Computed values

The (111) surface of CoPt2Zn (P4/mmm) was studied in r2SCAN (remark: on (111), next to Co and Pt), where its O2 dissociation barrier relative to the adsorbed molecule at the r2SCAN level equals 0.15 eV.